Ca7Ge3N2 [Cmmm], (010) surface / r2SCAN meta-GGA / specific surface energy 0.8 J m⁻²
NdNiSn [Pnma], (210) surface, no spin / r2SCAN meta-GGA / specific surface energy 1.1 J m⁻²
VNbBa2O6 [I4/mmm, #139], (211) facet / r2SCAN meta-GGA / specific surface energy 1.2 J m⁻²
Ga2Mo [Cmcm, #63], (131) facet / r²SCAN+rVV10 / specific surface energy 2.1 J m⁻²
BiFeO3 [P4mm], (212) surface / r²SCAN+U (remark: may be polar) / specific surface energy 0.9 J m⁻²
Ga2MgLi6 [R-3m, #166], (01-12) facet / r2SCAN meta-GGA / specific surface energy 0.7 J m⁻²
PF5 [P63/mmc], (21-31) surface / r²SCAN+rVV10 / specific surface energy 0.1 J m⁻²
Bi2Hf3Sb [Cmcm, #63], (010) facet / r²SCAN+rVV10 / specific surface energy 0.9 J m⁻²
Sr4LaO10B3 [Cm, #8], (20-1) facet / r2SCAN meta-GGA / specific surface energy 0.7 J m⁻²
Tc2MoV8 [C2/m, #12], (100) facet / r2SCAN meta-GGA / specific surface energy 3.2 J m⁻²
BaMn2F6 [P-31m], (11-20) surface / r²SCAN+U / specific surface energy 0.6 J m⁻²
YPt2B [P6222], (11-20) surface / r2SCAN meta-GGA / specific surface energy 1.7 J m⁻²
Al2TeS2 [Cc, #9], (010) facet / r2SCAN meta-GGA / specific surface energy 0.3 J m⁻²
Hf2(CN2)N2 [P-3m1], (01-11) surface / r2SCAN meta-GGA / specific surface energy 1.0 J m⁻²
Pb2SeS [R-3m, #166], (11-26) facet / r²SCAN+rVV10 / specific surface energy 0.5 J m⁻²
Pt7Mg [Fm-3m, #225], (211) facet / r2SCAN meta-GGA / specific surface energy 1.9 J m⁻²
Ga8As7P [F-43m, #216], (311) facet / r2SCAN meta-GGA / specific surface energy 0.9 J m⁻²
TiNiPt6 [P4/mmm], (100) surface / r2SCAN meta-GGA / specific surface energy 2.1 J m⁻²
tetragonal Na3PS4 [P-421c], (110) surface / r2SCAN meta-GGA (remark: perhaps lowered by a distortion) / specific surface energy 0.3 J m⁻²
TlSeS [C2, #5], (001) facet / r²SCAN+rVV10 (remark: perhaps lowered by a distortion) / specific surface energy 0.2 J m⁻²
Ir6Mg2B [Fm-3m, #225], (111) facet / r2SCAN meta-GGA / specific surface energy 2.1 J m⁻²
Ti5Ba2O9 [P4/mmm, #123], (210) facet / r2SCAN meta-GGA / specific surface energy 1.3 J m⁻²
IrMn5 [Cmmm, #65], (151) facet / r2SCAN meta-GGA / specific surface energy 1.9 J m⁻²
In2NbTi3N2 [P3m1, #156], (10-11) facet / r2SCAN meta-GGA / specific surface energy 1.6 J m⁻²
Ga4Co2Mn [R-3m, #166], (01-12) facet / r2SCAN meta-GGA / specific surface energy 1.5 J m⁻²
FeB-type titanium monosilicide, (211) facet / r2SCAN meta-GGA / specific surface energy 1.9 J m⁻²
Y2NiOs3 [P63/mmc], (10-12) surface, no spin / r2SCAN meta-GGA / specific surface energy 2.1 J m⁻²
fluorite-type strontium chloride, (331) facet / r2SCAN meta-GGA / specific surface energy 0.3 J m⁻²
Co15Fe2La2 [R-3m, #166], (10-11) facet / r2SCAN meta-GGA / specific surface energy 1.6 J m⁻²
Ru3CuO12 [R3c, #161], (01-12) facet / r²SCAN+U / specific surface energy 0.1 J m⁻²
Al4Ag4Sc3 [Immm, #71], (107) facet / r2SCAN meta-GGA / specific surface energy 1.2 J m⁻²
YCo3 [Cmcm], (001) surface / r2SCAN meta-GGA / specific surface energy 1.6 J m⁻²